* bare Mo(110), gain peak (mostly the antisymmetric deformation of CH3 bonded to three Mo) in the infrared difference spectrum (after less before, reacting groups only, field normal to the surface, 20 cm-1 line width) of the step OMe* → O* + CH3* (earlier: OMe is adsorbed alone), 1.1 nm² cell: r²SCAN+rVV10 (remark: such values missed their lab check in r2SCAN+rVV10; the product may have lower forms) harmonic wavenumber 1266 cm-1